Calculated properties

| Compound | Symmetry | Case | Method | Remark | Result |
|---|---|---|---|---|---|
| polar orthorhombic (Pca21) HfO2 with C on 3.12% of the cation sites | - | stress-free, one quasi-random Hf31CO64 cell, uniform polarization reversal with the polar and spacer layers swapping roles | DFT (PBEsol) | the same calculation in r2SCAN+rVV10 missed its lab check; real films switch at far lower fields | intrinsic coercive field from the path's steepest slope (forward) 15.4 MV/cm; intrinsic coercive field from the path's steepest slope (backward) 9.5 MV/cm |
| reaction 2 NiCp2(g) + SiCl4(g) + 4 H2(g) → Ni2Si(s) + 4 CpH(g) + 4 HCl(g) | - | - | optB88-vdW//rev-vdW-DF2 | this method missed its lab check, putting depositions too far uphill | electronic reaction energy -0.17 eV; reaction free energy with each gas at 1 bar (200 °C) -0.94 eV; reaction free energy with each gas at 1 bar (300 °C) -1.17 eV; reaction free energy with each gas at 1 bar (400 °C) -1.37 eV |
| bare Cu2O(111) | - | ordered monolayer of the carboxylic acid C13H10O2 (R-COOH → RCOO* + H*, R = biphenyl-4-yl, H* on a surface anion) | optB88-vdW on rev-vdW-DF2 geometries | this kind of calculation missed its lab check; a non-stoichiometric surface may be more stable; at one density or more, not every molecule is bonded to the surface; at one density or more, protons moved, so the layer isn't quite the equation's product; at one density or more, includes a rearrangement of the surface | packing density with the lowest energy per molecule (out of 3.23 and 4.84) 3.23 molecules/nm² |
| aqueous complex formation ([Sr(H2O)9]^2+ + H3SiO4^- = [Sr(H3SiO4)(H2O)6]^+ + 3 H2O) | - | ligand, in any protonation state: silicate | ωB97M-V/SMD//B3LYP-D4 with 12 explicit outer waters | this method missed its lab check; the method's mean absolute error on like measurements is 1.8 log units | log10 of the binding constant at 25 °C -2.0; standard Gibbs energy of reaction at 25 °C 11.3 kJ/mol |
| cubic CoAl | Pm-3m | free-standing (100) slab, 0.71 nm thick,, 5 atomic planes, both outermost planes Al, [010] transport at 300 K | RPBE on rescaled PBEsol geometries | not checked against measurements | ballistic conductance per width (Fermi level shifted by -0.2 eV) 6.99 G₀/nm; ballistic conductance per width (Fermi level shifted by -0.1 eV) 6.70 G₀/nm; ballistic conductance per width (Fermi level shifted by +0.1 eV) 8.23 G₀/nm; ballistic conductance per width (Fermi level shifted by +0.2 eV) 8.57 G₀/nm |
| the reaction CHCNCH* → CHNC* + CH* on Ru(10-11) | - | - | r2SCAN+rVV10//rev-vdW-DF2 | the same calculation in rev-vdW-DF2 missed its lab check | activation barrier from the adsorbed reactant 0.70 eV |
| InGaZnO4 (amorphous) | - | O atom (bonded to 1 In, 1 Ga and 2 Zn; 3.34 Å from the defect) at an O vacancy (charge +2; the missing O was bonded to 2 In and 1 Ga; nearest metals Ga at 2.4 Å, In at 2.5 Å, In at 2.5 Å, Ga at 3.0 Å and Zn at 3.1 Å) | r2SCAN meta-GGA | such values missed their lab check; a learned potential made the glass | quadrupole coupling C_Q of ¹⁷O -1.96 MHz; field-gradient asymmetry η 0.28 |
| lone zirconium adatom on suspended monolayer 1H-WS2 with a tungsten monovacancy | - | - | HSE06+rVV10 on r2SCAN+rVV10 geometries | the same calculation in r2SCAN+rVV10 missed its lab check | binding energy (at its deepest site, against the free atom, positive if bound) 14.46 eV; energy relative to an adatom on the pristine sheet (at its deepest site) -12.12 eV |